SiHCH$_{2}$CHCH$_{2}$(ads) → CH$_{2}$CHCH$_{2}$(ads) + SiH(ads) on PtSi(011) with Si termination, axes b < a < c
functional: harmonic transition-state theory on optB88-vdW//rev-vdW-DF2
remark: the same calculation in rev-vdW-DF2 missed its lab check on barriers; the saddle has no imaginary mode on a rigid slab
log10(k$_{f}$/s⁻¹) at 200 °C: 8.0
log10(k$_{f}$/s⁻¹) at 300 °C: 9.1
log10(k$_{f}$/s⁻¹) at 400 °C: 9.9
base-10 logarithm of the per-site reverse rate constant in s⁻¹ at 300 °C and unit coverages: 11.4

hexagonal MoC (space group P$\bar{6}$m2, hexagonal), hydrogen trapped by the carbon vacancy, H coordinated by 6 Mo and 8 C
functional: r2SCAN
energy quantum of the softest of the three localised hydrogen vibrations with the host held fixed: 82 meV
second-lowest of the three local vibrational mode energies of H (host atoms fixed): 88 meV
highest of the three localised-mode energies of hydrogen (frozen host): 88 meV

dimerized Si(100)-(2×1) surface saturated with one H atom per dimer atom, inhibitor layer of 3-hexyne (bound by hexyne + H* → C6H11*), 1.18 nm² supercell, coverage of 0.8 molecules/nm²
functional: r2SCAN+rVV10
remark: this layer may not form
vdW surface coverage fraction: 0.28
maximum gap diameter, d$_{max}$: 7.8 Å
average layer height above the surface, taken at the molecules' uppermost atoms: 4.7 Å

SiC (space group F-43m), O on C's site at the Si core of the 30° Shockley partial, Burgers vector 1/6⟨112⟩, line along ⟨110⟩, glide plane (111), core structure: glide set, with its core atoms paired along the line, one defect per 12.3 Å of line
functional: HSE06 on r2SCAN geometries
remark: not checked against measurements
stable q (core site, E$_{F}$ − E$_{V}$ = E$_{g}$/2): 2 e
thermodynamically stable defect charge state in bulk, midgap Fermi level: 2 e
charge transition level ε(+2/0) at the dislocation core, relative to the bulk VBM: 1.61 eV
bulk defect level (+2/+1) above E$_{v}$: 1.88 eV
bulk defect level (+1/0) above E$_{v}$: 2.18 eV

AlClF$_{2}$ on the Al/Co-terminated (110) surface of CoAl
functional: rev-vdW-DF2
remark: this method missed its lab check
adsorbate binding energy (negative = attractive): -2.01 eV
formation energy referenced to solid Al and gas-phase HCl, HF and H$_{2}$: -5.50 eV

RhSi (space group Pnma), (201) surface, outer planes as cut: Rh/Si/Si/Rh at depths of 0.0/0.3/0.7/1.1 Å, axes: 5.6 × 3.1 × 6.4 Å
functional: optB88-vdW//rev-vdW-DF2
remark: not checked against measurements
workfunction: 4.84 eV

the Σ37 (743)[-111] symmetric tilt grain boundary in bcc Mo
functional: PBEsol
remark: the same calculation in r2SCAN missed its lab check; may depend on the cell's size
grain boundary energy: 1.549 J m⁻²

(101)-oriented α-cristobalite SiO$_{2}$ with single ≡Si–OH groups at a surface concentration of 4.9 nm⁻², reaction OH* + BuSH → SBu* + H2O (BuSH = butanethiol), 1.63 nm² periodic slab, gas held at 10 Pa
functional: transition-state theory on ωB97M-V//r2SCAN+rVV10
remark: r2SCAN+rVV10 missed its lab check on sticking probabilities
Arrhenius activation energy of the reaction from the adsorbed state at 250 °C: 1.60 eV
log k (base 10, k in s⁻¹) for the surface reaction from the adsorbed state at 250 °C: -3.7
log10 k$_{r}$ (reverse reaction, k$_{r}$ in s⁻¹) at 250 °C: 7.8
lg of the reactive collision probability at the surface at 250 °C: -15.8

Sigma 17 (410)[001] symmetrical tilt GB in germanium with the diamond structure
functional: PBEsol
remark: not checked against measurements
grain boundary energy: 0.483 J m⁻²

amorphous In-Ga-Zn oxide (In:Ga:Zn = 5:1:3), In atom (bonded to 5 O; to 6 O without the defect; 2.15 Å from the defect) at an O vacancy (charge 0; the missing O was bonded to 2 In, 1 Ga and 1 Zn; nearest metals Ga at 1.8 Å, In at 2.1 Å, In at 2.1 Å, Zn at 2.5 Å and Ga at 3.5 Å)
functional: HSE06 on r2SCAN geometries
remark: such values missed their lab check, which had only other elements; a learned potential made the glass
quadrupole coupling constant C_Q of ¹¹⁵In: -148 MHz

an isolated pair of neutral In and Bi atoms, lowest electronic state found, spin-unrestricted
functional: scalar-relativistic r2SCAN
⟨S^2⟩ at 1.5 Å separation: 0.00
⟨S^2⟩ at 1.6 Å separation: 0.00
⟨S^2⟩ at 1.8 Å separation: 0.00
⟨S^2⟩ at 2 Å separation: 0.00
⟨S^2⟩ at 2.2 Å separation: 2.01
⟨S^2⟩ at 2.4 Å separation: 2.01

orthorhombic TiSi$_{2}$ (space group Fddd, orthorhombic), Ga_Ti at the (001) stacking fault, fault vector 1/4[110], cell axes ordered b < a < c
functional: r2SCAN
Bader charge of Ga at the site nearest the fault plane: 0.27 e
d$_{min}$(Ga–X) at the site nearest the fault plane, X = any neighboring atom: 2.646 Å
Bader charge on Ga in the bulk-like region far from the fault: 0.30 e
shortest interatomic distance to Ga at a site far from the fault: 2.624 Å
relaxation volume at a bulk-like site far from the fault plane: 3.2 Å3

gas-phase reaction SiH3OC(CF3)(CHC(CF3)(O)) → Hhfac + SiH2, Hhfac: hexafluoroacetylacetone (enol)
functional: PBE0-D3(BJ)
remark: not checked against measurements
molar enthalpy of reaction at 298 K: 275.8 kJ/mol
entropy change of the reaction at 298 K and 1 bar: 156 J/(mol K)

β-PbF$_{2}$(111) surface, reaction Pb(acac)* + F* → Pb vacancy + PbF(acac)(g) at a top Pb atom (originally bonded to 7 F), 1.35 nm² surface cell
functional: ωB97M-V//r2SCAN+rVV10
remark: not checked against measurements; the vacancy's form may be peculiar to r2SCAN+rVV10
energy to desorb the etch product: 2.65 eV

[Al(N(CH$_{3}$)$_{2}$)3I] adsorbed on a γ-TiAl(110) slab terminated by Al atoms
functional: rev-vdW-DF2
q$_{ads}$ (Bader): -1.15 e
work function shift on adsorption at 1 adsorbate per 1.83 nm²: -0.18 eV
harmonic ν$_{max}$ of the adsorbate: 3071 1/cm

amorphous Si$_{3}$N$_{4}$, surface groups: 4.3 NH$_{2}$/nm² + 4.3 NH/nm², reaction N-H* + MoO2(acac)2 → N-MoO2(acac)* + Hacac (MoO2(acac)2 = bis(acetylacetonato)dioxomolybdenum) at a full inhibitor layer of acetic acid (bound by AcOH + NH2* → C2H3O2* + NH3; 4.3 per nm²), less one molecule per cell,, 1.16 nm² supercell
functional: r2SCAN+rVV10
remark: not checked against measurements; its edge-sharing tetrahedra may be unusually reactive; one patch of a glass that a learned potential made; the slab has a lower form
apparent barrier (transition state vs. separated reactants): 0.36 eV
transition-state destabilization by the inhibitor (positive if raised), inhibited minus uninhibited surface at their respective best sites: 0.86 eV
energy of the adsorbed products relative to the separated reactants: -0.62 eV
reaction energy from the separated reactants to the separated products: -0.01 eV

reaction intermediate of MoI$_{4}$ + Al(CH$_{3}$)$_{2}$Cl → MoClI$_{3}$ + Al(CH$_{3}$)$_{2}$I (ligand exchange, gas phase), multiplicity = 3, bonds present: both old and new
functional: PW6B95-D3(BJ)//ωB97X-D3(BJ)
remark: not checked against measurements
enthalpy relative to the separated reactants at 298 K: -67.6 kJ/mol

surface reaction CH$_{2}$CHO* + O* ⟶ CH$_{2}$CO* + OH* on the Ru(0001) slab
functional: harmonic transition-state theory on optB88-vdW//rev-vdW-DF2
remark: the same calculation in rev-vdW-DF2 missed its lab check on barriers
base-10 logarithm of the per-site forward rate constant in s⁻¹ at 200 °C and unit coverages: -0.8
base-10 logarithm of the per-site forward rate constant in s⁻¹ at 300 °C and unit coverages: 1.7
base-10 logarithm of the per-site forward rate constant in s⁻¹ at 400 °C and unit coverages: 3.5
base-10 logarithm of the per-site reverse rate constant in s⁻¹ at 300 °C and unit coverages: 4.8

Al(CH$_{3}$CH(CH$_{2}$)CH$_{3}$)(CH$_{3}$)* decomposition to Al(CH$_{3}$CH(CH$_{2}$)CH$_{3}$)* and CH$_{3}$* on aluminum-terminated Al$_{3}$Ti(110)
functional: optB88-vdW//rev-vdW-DF2
remark: this method puts whole depositions too far uphill
reaction energy relative to isolated adsorbed species, without coadsorbate interactions: 0.05 eV

a-In-Ga-Zn-O (In:Ga:Zn = 2:1:1) containing an H_i defect
functional: HSE06
remark: a learned potential made the glass; not checked against measurements; the RPA puts such levels lower in energy
standard deviation σ of the site-resolved (+1/-1) charge-state transition levels (hydride centers only at charge -1): 0.17 eV

one Na atom on free-standing monolayer 1H-MoSe2 with a vacancy of one Mo and three of its Se neighbours (cut from the upper face), where it lands from above
functional: r2SCAN+rVV10
Bader charge on the Na atom: 0.88 e
Hirshfeld moment on Na: 0.01 μB
net magnetic moment (spin): 1 μB
minimum Na–Se distance: 3.05 Å
minimum Na–Mo distance: 3.25 Å

cubic Cu (space group Fm$\bar{3}$m, cubic), substitutional chromium atom
functional: RPBE + defect scattering theory
remark: the functionals differ widely
residual resistivity per atomic percent in the dilute limit: 3.47 μΩ cm per at.%

amorphous Al$_{2}$O$_{3}$ surface at a coverage of 7.2 OH per nm², N atom (bonded to H and 2 C, and to Al of the surface) of intact adsorbed HNEt2, adsorption density 0.90 nm⁻²
functional: r2SCAN ΔSCF on r2SCAN+rVV10 geometries
remark: one small patch, and a learned potential made the glass; the surface is metastable, as it has a lower form
binding energy E$_{b}$ of the nitrogen 1s level with respect to the vacuum level of the surface without adsorbates (calibrated to one measured line): 405.64 eV

cubic AlSb (space group F$\bar{4}$3m, cubic), silicon on the aluminum site, q = +1
functional: PBEsol
on-site IFC of Si (isotropic): 9.4 eV/Å²

HF on hydroxylated monoclinic ZrO$_{2}$(001) with 7.5 bridging OH per nm², adsorbed without dissociation, 0.93/nm²
functional: r2SCAN+rVV10
remark: at best metastable, as a reacted form is lower in r2SCAN+rVV10
deformation energy of the substrate: 0.26 eV
molecular deformation energy on adsorption: 0.15 eV
E$_{int}$ between the deformed adsorbate and surface: -1.01 eV
E$_{c}$^nl contribution to E$_{ads}$: -0.09 eV
change in zero-point vibrational energy on adsorption: 0.07 eV
highest-frequency harmonic mode of the adsorbate: 2622 1/cm

first transition state in the aqueous cleavage of the Si-N bond of Si(OH)3-N(SiH3)2 (a cluster model of silicon nitride) by HO2⁻ (keeping its O-O bond), 3 further explicit waters, etchant at 1 mol/L, associative path; at this point: Si-O forms
functional: B3LYP-D4/C-PCM
internuclear distance of the scissile Si–N bond to the leaving group: 1.734 Å
magnitude of the imaginary frequency ν‡: 99 1/cm
silicon–oxygen separation along the forming bond: 2.389 Å
attack angle relative to the bond to the leaving group: 82 °

surface reaction COH_ads → OH_ads + C$_{ads}$ on Si-terminated WSi$_{2}$(112) in the tetragonal phase
functional: harmonic transition-state theory on optB88-vdW//rev-vdW-DF2
remark: the same calculation in rev-vdW-DF2 missed its lab check on barriers; the surface itself rearranges
log10(k$_{f}$/s⁻¹) at 200 °C: 3.3
log10(k$_{f}$/s⁻¹) at 300 °C: 4.9
log10(k$_{f}$/s⁻¹) at 400 °C: 6.1
base-10 logarithm of the per-site reverse rate constant in s⁻¹ at 300 °C and unit coverages: -5.9

gaseous GeCl3(OPh)⁺, doublet, cation of: trichloro(phenoxy)germane
functional: ωB97X-D3(BJ)
maximum bond angle θ(Cl-Ge-O): 106 °

gaseous Rh(CNMe), name: (methyl isocyanide)rhodium
functional: PBE0-D3(BJ)//ωB97X-D3(BJ)
remark: not checked against measurements
vertical ionization energy: 6.55 eV
adiabatic ionization potential: 6.51 eV
vertical electron affinity (VEA): 0.23 eV
electron affinity (adiabatic): 0.72 eV
vertical photodetachment energy of the anion: 1.03 eV

tetragonal Pt$_{3}$Sb (space group I4/mmm, tetragonal), relaxed using the r2SCAN functional
functional: PBEsol + Boltzmann transport with a constant mean free path
remark: the same calculation in r2SCAN missed its lab check; so anisotropic that a polycrystal's value can lie far from the mean
effective carrier density derived from the magnitude of the averaged Hall coefficient at 295 K: 0.677 ×10²² cm⁻³
Hall mobility per nm of mean free path at 295 K: 1.73 cm2/V·s

amorphous Ga-Zn-O with Ga:Zn = 1:2, O atom (bonded to 4 Zn at 1.91 to 2.03 Å), defect-free quenched configuration #2
functional: LAK on r2SCAN geometries
remark: such values missed their lab check; a learned potential made the glass
C_Q (e²qQ/h) of ¹⁷O: 1.23 MHz

the gas-phase abstraction Ru(dmpd)2 + OH → Ru(CH3C(CH2)CHC(CH2)CH2)(dmpd) + H2O, dmpd: 2,4-dimethylpentadienyl
functional: ωB97M-V//ωB97X-D3(BJ)
remark: this method missed its lab check on transition metals' reaction enthalpies
enthalpy change from reactants to products at 298 K: -86.0 kJ/mol
ΔG$_{r}$ at 1 bar and 100 °C: -94.2 kJ/mol
ΔG$_{r}$ at 1 bar and 200 °C: -96.0 kJ/mol
ΔG$_{r}$ at 1 bar and 300 °C: -97.6 kJ/mol
ΔG$_{r}$ at 1 bar and 400 °C: -99.2 kJ/mol